Calculations on Cs3AgTe [P63/mmc] with HSE06 hybrid DFT yield a calculated band gap of 2.00 eV.
With r2SCAN+U, we obtain for MnPdF4 [P21/c] a density of 5.35 g/cm³ and an energy above competing phases of 17 meV/atom.
With DFT (PBEsol), we obtain for Bi4O5Se [C2/m] a calculated band gap of 0.70 eV.
Calculations on CrOBr (chromium oxybromide) [Pmmn] (transition: Curie) with r2SCAN+rVV10 fit to orders yield a Curie-Weiss temperature by the fit to orders of 97 K.
With HSEsol, we obtain for RbMgSb [P63/mmc] a net magnetic moment of 0.00 μB/atom.
Calculations on RbAuTe [Pmma] with HSE06 hybrid DFT yield a calculated least direct gap of 1.53 eV.
Calculations on Ba3Ta2O8 [R-3] with DFT (PBE) yield a density of 6.40 g/cm³, an energy above competing phases of 20 meV/atom and a cohesive energy of 6.59 eV/atom.
Calculations on SrMn2Ge2 [I4/mmm] with r2SCAN meta-GGA yield a largest atomic moment of 3.80 μB, a magnetisation of 0.00 T, a size of the spin polarisation at Fermi level of 0.0 % and a lead of parallel spins over the best other order of -166 meV per magnetic atom.
Calculations on LuTaOs2 [Pm-3m] with r2SCAN meta-GGA yield a formation energy of -0.46 eV/atom.
Calculations on Be2Al2S5 [C2/c] with r2SCAN+rVV10 yield a volume of 16.2 Å³/atom.
With r2SCAN meta-GGA, we obtain for Zr3Co3In3H2 [P-62m] a formation energy of -0.38 eV/atom.
Calculations on V2MnBC2 [Cmcm] with DFT (PBE) yield a density of 6.08 g/cm³, an energy above competing phases of 14 meV/atom, a cohesive energy of 6.60 eV/atom and a states at Fermi level of 0.40 per eV per atom.
Calculations on Al2SnTe4 [P4/n] with r2SCAN+rVV10 yield a formation energy of -0.43 eV/atom.
With RPBE, we obtain for RbMnFeS3 [C2221] (compare: mixture) a volume in RPBE of 28.33 Å³ per atom, a formation energy in RPBE of -0.831 eV per atom and a largest moment on an atom in RPBE of 3.10 μB.
With PBE0, we obtain for CdZrF6 (cadmium hexafluorozirconate) [Fm-3m] a net magnetic moment of 0.00 μB/atom.
With r2SCAN+U, we obtain for SrLaFe2O6 [Cm] (remark: the magnetic order is undecided) a net magnetic moment of 0.00 μB/atom.